When manganese at the aluminum position in wurtzite AlN in P63mc, #186 (q = -1, S = 5/2, without phonon–carrier scattering, n_def = 1×10²⁰ cm⁻³) is calculated with PBEsol (partly with r2SCAN force constants) + T-matrix and Boltzmann transport (remark: the same calculation in r2SCAN missed its lab check on dopants that give free carriers; the defect's scattering is probably a little low; leaves out scattering by the defect's spin or reorientation), the average defect scattering rate of 2 THz phonons from the force-constant difference alone is 0.20 ns⁻¹, the average defect scattering rate of 3 THz phonons from the force-constant difference alone is 1.1 ns⁻¹, the average defect scattering rate of 4 THz phonons from the force-constant difference alone is 4.3 ns⁻¹, the average defect scattering rate of 6 THz phonons from the force-constant difference alone is 92 ns⁻¹, the average defect scattering rate of 8 THz phonons from the force-constant difference alone is 79 ns⁻¹ and the average defect scattering rate of 12 THz phonons from the force-constant difference alone is 66 ns⁻¹.
When tantalum at the gallium position in β-Ga2O3 in C2/m, #12 (octahedral Ga position, defect charge +2, N_defect = 1 x 10^20 cm^-3, carrier scattering of phonons omitted) is calculated with HSE06 (partly with r2SCAN force constants) + T-matrix and Boltzmann transport (remark: the same calculation in r2SCAN missed its lab check on dopants that give free carriers; the defect's scattering is probably a little low; the longest shear waves are probably too slow), the average defect scattering rate of 1 THz phonons from the force-constant difference alone is 0.82 ns⁻¹.
When cadmium at the silicon position in 4H-SiC (4H phase, 1×10²⁰ cm⁻³ defects on Si h sites, charge state -2, without free-carrier scattering) is calculated with PBEsol (partly with r2SCAN force constants) + T-matrix and Boltzmann transport (remark: the same calculation in r2SCAN missed its lab check on dopants that give free carriers; the defect's scattering is probably a little low; from a small supercell, whose images affect the defect strongly), the average defect scattering rate of 2 THz phonons from the force-constant difference alone is 0.085 ns⁻¹, the average defect scattering rate of 3 THz phonons from the force-constant difference alone is 0.47 ns⁻¹, the average defect scattering rate of 4 THz phonons from the force-constant difference alone is 1.9 ns⁻¹, the average defect scattering rate of 6 THz phonons from the force-constant difference alone is 38 ns⁻¹, the average defect scattering rate of 8 THz phonons from the force-constant difference alone is 120 ns⁻¹ and the average defect scattering rate of 12 THz phonons from the force-constant difference alone is 73 ns⁻¹.
When boron at the hafnium position in monoclinic HfO2 in P21/c, #14 (1E20 defects/cm3 of charge -1, B shifted off its lattice site (interstitial-like, adjacent vacancy), phonon scattering by carriers not included) is calculated with r2SCAN + T-matrix and Boltzmann transport (remark: this method missed its lab check on dopants that give free carriers; the defect's scattering is probably a little low; the host's anharmonic force constants fit less well than usual), the average defect scattering rate of 1.5 THz phonons from the force-constant difference alone is 14 ns⁻¹, the average defect scattering rate of 2 THz phonons from the force-constant difference alone is 61 ns⁻¹, the average defect scattering rate of 3 THz phonons from the force-constant difference alone is 100 ns⁻¹, the average defect scattering rate of 4 THz phonons from the force-constant difference alone is 94 ns⁻¹, the average defect scattering rate of 6 THz phonons from the force-constant difference alone is 120 ns⁻¹ and the average defect scattering rate of 8 THz phonons from the force-constant difference alone is 120 ns⁻¹.
We ran HSE06 (partly with r2SCAN force constants) + T-matrix and Boltzmann transport on chromium at the gallium position in zinc blende GaAs in F-43m, #216 (q = -1, S = 4/2, without phonon–carrier scattering, n_def = 1×10²⁰ cm⁻³) (remark: the same calculation in r2SCAN missed its lab check on dopants that give free carriers; the defect's scattering is probably a little low; leaves out scattering by the defect's spin or reorientation; rough, as its electronic state depends on the k-points) and found that its average defect scattering rate of 0.5 THz phonons from the force-constant difference alone is 0.87 ns⁻¹, its average defect scattering rate of 1 THz phonons from the force-constant difference alone is 92 ns⁻¹, its average defect scattering rate of 1.5 THz phonons from the force-constant difference alone is 97 ns⁻¹, its average defect scattering rate of 2 THz phonons from the force-constant difference alone is 88 ns⁻¹, its average defect scattering rate of 3 THz phonons from the force-constant difference alone is 47 ns⁻¹ and its average defect scattering rate of 4 THz phonons from the force-constant difference alone is 6.9 ns⁻¹.
When lithium at the indium position in Ga1 In1 O4 Zn1 in R3m, #160 (modeled as ordered, q = -2 defects at 1E20/cm³, no phonon scattering by electrons or holes) is calculated with HSE06 (partly with r2SCAN force constants) + T-matrix and Boltzmann transport (remark: the same calculation in r2SCAN missed its lab check on dopants that give free carriers; the defect's scattering is probably a little low; the real, disordered material conducts heat much less well; rough, as an atom is too loosely held to be harmonic), the average defect scattering rate of 0.5 THz phonons from the force-constant difference alone is 0.069 ns⁻¹, the average defect scattering rate of 1 THz phonons from the force-constant difference alone is 46 ns⁻¹, the average defect scattering rate of 1.5 THz phonons from the force-constant difference alone is 160 ns⁻¹, the average defect scattering rate of 2 THz phonons from the force-constant difference alone is 16 ns⁻¹, the average defect scattering rate of 3 THz phonons from the force-constant difference alone is 60 ns⁻¹ and the average defect scattering rate of 4 THz phonons from the force-constant difference alone is 80 ns⁻¹.
When Gd on Mg's site in MgO in Fm-3m (charge +1, no free-carrier scattering, 1e20 defects/cm³) is calculated with HSE06 (partly with r2SCAN force constants) + T-matrix and Boltzmann transport (remark: the same calculation in r2SCAN missed its lab check on dopants that give free carriers; the defect's scattering is probably a little low), the average defect scattering rate of 2 THz phonons from the force-constant difference alone is 0.082 ns⁻¹, the average defect scattering rate of 3 THz phonons from the force-constant difference alone is 0.71 ns⁻¹, the average defect scattering rate of 4 THz phonons from the force-constant difference alone is 3.2 ns⁻¹, the average defect scattering rate of 6 THz phonons from the force-constant difference alone is 24 ns⁻¹, the average defect scattering rate of 8 THz phonons from the force-constant difference alone is 110 ns⁻¹ and the average defect scattering rate of 12 THz phonons from the force-constant difference alone is 190 ns⁻¹.
We ran HSE06 (partly with r2SCAN force constants) + T-matrix and Boltzmann transport on Pb on Ge's site in diamond-cubic Ge in Fd-3m (neutral, 1e20 defects/cm³) (remark: the same calculation in r2SCAN missed its lab check) and found that its average defect scattering rate of 0.5 THz phonons from the force-constant difference alone is 0.0045 ns⁻¹, its average defect scattering rate of 1 THz phonons from the force-constant difference alone is 0.079 ns⁻¹, its average defect scattering rate of 1.5 THz phonons from the force-constant difference alone is 0.76 ns⁻¹, its average defect scattering rate of 2 THz phonons from the force-constant difference alone is 30 ns⁻¹, its average defect scattering rate of 3 THz phonons from the force-constant difference alone is 23 ns⁻¹ and its average defect scattering rate of 4 THz phonons from the force-constant difference alone is 6.1 ns⁻¹.
We ran HSE06 (partly with r2SCAN force constants) + T-matrix and Boltzmann transport on the iron interstitial in rutile SnO2 (q = +3, S = 5/2, without phonon–carrier scattering, n_def = 1×10²⁰ cm⁻³) (remark: the same calculation in r2SCAN missed its lab check on dopants that give free carriers; the defect's scattering is probably a little low; leaves out scattering by the defect's spin or reorientation) and found that its average defect scattering rate of 1.5 THz phonons from the force-constant difference alone is 5.6 ns⁻¹, its average defect scattering rate of 2 THz phonons from the force-constant difference alone is 24 ns⁻¹, its average defect scattering rate of 3 THz phonons from the force-constant difference alone is 150 ns⁻¹, its average defect scattering rate of 4 THz phonons from the force-constant difference alone is 140 ns⁻¹, its average defect scattering rate of 6 THz phonons from the force-constant difference alone is 140 ns⁻¹ and its average defect scattering rate of 8 THz phonons from the force-constant difference alone is 160 ns⁻¹.
When palladium at a substitutional site in diamond cubic Si in Fd-3m, #227 (electrically neutral, 1x10^20 defects/cc) is calculated with r2SCAN + T-matrix and Boltzmann transport (remark: this method missed its lab check; rough, as its electronic state depends on the k-points; rough, as an atom is too loosely held to be harmonic), the average defect scattering rate of 1 THz phonons from the force-constant difference alone is 100 ns⁻¹, the average defect scattering rate of 1.5 THz phonons from the force-constant difference alone is 200 ns⁻¹, the average defect scattering rate of 2 THz phonons from the force-constant difference alone is 65 ns⁻¹, the average defect scattering rate of 3 THz phonons from the force-constant difference alone is 140 ns⁻¹, the average defect scattering rate of 4 THz phonons from the force-constant difference alone is 120 ns⁻¹ and the average defect scattering rate of 6 THz phonons from the force-constant difference alone is 110 ns⁻¹.
We ran r2SCAN + T-matrix and Boltzmann transport on antimony at the germanium position in zinc blende GeSi in F-43m, #216 (modeled as ordered, q = +1 defects at 1E20/cm³, no phonon scattering by electrons or holes) (remark: this method missed its lab check on dopants that give free carriers; the real, disordered material conducts heat much less well) and found that its average defect scattering rate of 0.5 THz phonons from the force-constant difference alone is 0.00033 ns⁻¹, its average defect scattering rate of 1 THz phonons from the force-constant difference alone is 0.0060 ns⁻¹, its average defect scattering rate of 1.5 THz phonons from the force-constant difference alone is 0.041 ns⁻¹, its average defect scattering rate of 2 THz phonons from the force-constant difference alone is 0.22 ns⁻¹, its average defect scattering rate of 3 THz phonons from the force-constant difference alone is 5.0 ns⁻¹ and its average defect scattering rate of 4 THz phonons from the force-constant difference alone is 4.1 ns⁻¹.
When lithium at the aluminum position in alpha-Al2O3 in R-3c, #167 (charge state -2, free-carrier scattering neglected, defect concentration 1 × 10²⁰ cm⁻³) is calculated with HSE06 (partly with r2SCAN force constants) + T-matrix and Boltzmann transport (remark: the same calculation in r2SCAN missed its lab check on dopants that give free carriers; the defect's scattering is probably a little low), the average defect scattering rate of 2 THz phonons from the force-constant difference alone is 0.31 ns⁻¹, the average defect scattering rate of 3 THz phonons from the force-constant difference alone is 1.6 ns⁻¹, the average defect scattering rate of 4 THz phonons from the force-constant difference alone is 7.7 ns⁻¹, the average defect scattering rate of 6 THz phonons from the force-constant difference alone is 110 ns⁻¹, the average defect scattering rate of 8 THz phonons from the force-constant difference alone is 110 ns⁻¹ and the average defect scattering rate of 12 THz phonons from the force-constant difference alone is 150 ns⁻¹.
When arsenic at the gallium position in wurtzite GaN in P63mc, #186 (charge state +2, free-carrier scattering neglected, defect concentration 1 × 10²⁰ cm⁻³) is calculated with PBEsol (partly with r2SCAN force constants) + T-matrix and Boltzmann transport (remark: the same calculation in r2SCAN missed its lab check on dopants that give free carriers; the defect's scattering is probably a little low), the average defect scattering rate of 1 THz phonons from the force-constant difference alone is 0.0083 ns⁻¹, the average defect scattering rate of 1.5 THz phonons from the force-constant difference alone is 0.049 ns⁻¹, the average defect scattering rate of 2 THz phonons from the force-constant difference alone is 0.18 ns⁻¹, the average defect scattering rate of 3 THz phonons from the force-constant difference alone is 1.4 ns⁻¹, the average defect scattering rate of 4 THz phonons from the force-constant difference alone is 9.3 ns⁻¹ and the average defect scattering rate of 6 THz phonons from the force-constant difference alone is 34 ns⁻¹.
When cobalt at the indium position in zinc blende InP (q = -1, S = 3/2, without phonon–carrier scattering, n_def = 1×10²⁰ cm⁻³) is calculated with r2SCAN + T-matrix and Boltzmann transport (remark: this method missed its lab check on dopants that give free carriers; the defect's scattering is probably a little low; leaves out scattering by the defect's spin or reorientation), the average defect scattering rate of 0.5 THz phonons from the force-constant difference alone is 0.0093 ns⁻¹, the average defect scattering rate of 1 THz phonons from the force-constant difference alone is 0.25 ns⁻¹, the average defect scattering rate of 1.5 THz phonons from the force-constant difference alone is 2.9 ns⁻¹, the average defect scattering rate of 2 THz phonons from the force-constant difference alone is 25 ns⁻¹ and the average defect scattering rate of 3 THz phonons from the force-constant difference alone is 32 ns⁻¹.
When hydrogen at a substitutional site in C in Fd-3m, #227 (1×10²⁰ cm⁻³ neutral defects, each with 1 unpaired electron and hydrogen relaxed off-center) is calculated with r2SCAN + T-matrix and Boltzmann transport (remark: this method missed its lab check; leaves out scattering by the defect's spin or reorientation), the average defect scattering rate of 4 THz phonons from the force-constant difference alone is 0.57 ns⁻¹, the average defect scattering rate of 6 THz phonons from the force-constant difference alone is 3.7 ns⁻¹, the average defect scattering rate of 8 THz phonons from the force-constant difference alone is 39 ns⁻¹, the average defect scattering rate of 12 THz phonons from the force-constant difference alone is 100 ns⁻¹, the average defect scattering rate of 16 THz phonons from the force-constant difference alone is 160 ns⁻¹ and the average defect scattering rate of 24 THz phonons from the force-constant difference alone is 100 ns⁻¹.
When carbon at the aluminum position in cubic AlSb (charge state +1, free-carrier scattering neglected, defect concentration 1 × 10²⁰ cm⁻³) is calculated with HSE06 (partly with r2SCAN force constants) + T-matrix and Boltzmann transport (remark: the same calculation in r2SCAN missed its lab check on dopants that give free carriers; the defect's scattering is probably a little low), the average defect scattering rate of 0.5 THz phonons from the force-constant difference alone is 0.021 ns⁻¹, the average defect scattering rate of 1 THz phonons from the force-constant difference alone is 0.49 ns⁻¹, the average defect scattering rate of 1.5 THz phonons from the force-constant difference alone is 7.4 ns⁻¹, the average defect scattering rate of 2 THz phonons from the force-constant difference alone is 45 ns⁻¹ and the average defect scattering rate of 3 THz phonons from the force-constant difference alone is 86 ns⁻¹.
When zinc at the silicon position in beta-Si3N4 in P63/m, #176 (charge state -2, free-carrier scattering neglected, defect concentration 1 × 10²⁰ cm⁻³) is calculated with PBEsol (partly with r2SCAN force constants) + T-matrix and Boltzmann transport (remark: the same calculation in r2SCAN missed its lab check on dopants that give free carriers; the defect's scattering is probably a little low; this method makes the pure crystal's conductivity far too high), the average defect scattering rate of 2 THz phonons from the force-constant difference alone is 0.97 ns⁻¹, the average defect scattering rate of 3 THz phonons from the force-constant difference alone is 11 ns⁻¹, the average defect scattering rate of 4 THz phonons from the force-constant difference alone is 18 ns⁻¹, the average defect scattering rate of 6 THz phonons from the force-constant difference alone is 180 ns⁻¹, the average defect scattering rate of 8 THz phonons from the force-constant difference alone is 170 ns⁻¹ and the average defect scattering rate of 12 THz phonons from the force-constant difference alone is 110 ns⁻¹.
We ran HSE06 (partly with r2SCAN force constants) + T-matrix and Boltzmann transport on nitrogen at the oxygen position in wurtzite BeO (neutral charge state, 1 unpaired electron, defect concentration 1 × 10²⁰ cm⁻³) (remark: the same calculation in r2SCAN missed its lab check; leaves out scattering by the defect's spin or reorientation) and found that its average defect scattering rate of 3 THz phonons from the force-constant difference alone is 3.3 ns⁻¹, its average defect scattering rate of 4 THz phonons from the force-constant difference alone is 13 ns⁻¹, its average defect scattering rate of 6 THz phonons from the force-constant difference alone is 91 ns⁻¹, its average defect scattering rate of 8 THz phonons from the force-constant difference alone is 140 ns⁻¹, its average defect scattering rate of 12 THz phonons from the force-constant difference alone is 69 ns⁻¹ and its average defect scattering rate of 16 THz phonons from the force-constant difference alone is 58 ns⁻¹.
We ran r2SCAN + T-matrix and Boltzmann transport on Si on N's site in BN in F-43m (charge +2, 3 unpaired electrons, no free-carrier scattering, 1e20 defects/cm³) (remark: this method missed its lab check on dopants that give free carriers; the defect's scattering is probably a little low; leaves out scattering by the defect's spin or reorientation) and found that its average defect scattering rate of 3 THz phonons from the force-constant difference alone is 0.11 ns⁻¹, its average defect scattering rate of 4 THz phonons from the force-constant difference alone is 0.35 ns⁻¹, its average defect scattering rate of 6 THz phonons from the force-constant difference alone is 1.9 ns⁻¹, its average defect scattering rate of 8 THz phonons from the force-constant difference alone is 6.6 ns⁻¹, its average defect scattering rate of 12 THz phonons from the force-constant difference alone is 140 ns⁻¹ and its average defect scattering rate of 16 THz phonons from the force-constant difference alone is 160 ns⁻¹.
When Cu on In's site in bixbyite In2O3 in Ia-3 (S6-symmetric In site, charge +2, no free-carrier scattering, 1e20 defects/cm³) is calculated with HSE06 (partly with r2SCAN force constants) + T-matrix and Boltzmann transport (remark: the same calculation in r2SCAN missed its lab check on dopants that give free carriers; the defect's scattering is probably a little low), the average defect scattering rate of 0.5 THz phonons from the force-constant difference alone is 0.041 ns⁻¹, the average defect scattering rate of 1 THz phonons from the force-constant difference alone is 0.53 ns⁻¹, the average defect scattering rate of 1.5 THz phonons from the force-constant difference alone is 2.2 ns⁻¹, the average defect scattering rate of 2 THz phonons from the force-constant difference alone is 5.9 ns⁻¹, the average defect scattering rate of 3 THz phonons from the force-constant difference alone is 34 ns⁻¹ and the average defect scattering rate of 4 THz phonons from the force-constant difference alone is 65 ns⁻¹.
When fluorine at the oxygen position in baddeleyite (ZrO2) (threefold-coordinated O site, +1 charge state, free-carrier scattering neglected, defect concentration 1×10²⁰ cm⁻³) is calculated with HSE06 (partly with r2SCAN force constants) + T-matrix and Boltzmann transport (remark: the same calculation in r2SCAN missed its lab check on dopants that give free carriers; the defect's scattering is probably a little low; the host's anharmonic force constants fit less well than usual), the average defect scattering rate of 1.5 THz phonons from the force-constant difference alone is 0.15 ns⁻¹, the average defect scattering rate of 2 THz phonons from the force-constant difference alone is 0.49 ns⁻¹, the average defect scattering rate of 3 THz phonons from the force-constant difference alone is 3.3 ns⁻¹, the average defect scattering rate of 4 THz phonons from the force-constant difference alone is 15 ns⁻¹, the average defect scattering rate of 6 THz phonons from the force-constant difference alone is 43 ns⁻¹ and the average defect scattering rate of 8 THz phonons from the force-constant difference alone is 46 ns⁻¹.
When the phosphorus interstitial in c-BAs (charge state -1, free-carrier scattering neglected, defect concentration 1 × 10²⁰ cm⁻³) is calculated with PBEsol (partly with r2SCAN force constants) + T-matrix and Boltzmann transport (remark: the same calculation in r2SCAN missed its lab check on dopants that give free carriers; from a small supercell, whose images affect the defect strongly), the average defect scattering rate of 1.5 THz phonons from the force-constant difference alone is 0.49 ns⁻¹, the average defect scattering rate of 2 THz phonons from the force-constant difference alone is 1.9 ns⁻¹, the average defect scattering rate of 3 THz phonons from the force-constant difference alone is 27 ns⁻¹, the average defect scattering rate of 4 THz phonons from the force-constant difference alone is 91 ns⁻¹, the average defect scattering rate of 6 THz phonons from the force-constant difference alone is 74 ns⁻¹ and the average defect scattering rate of 8 THz phonons from the force-constant difference alone is 76 ns⁻¹.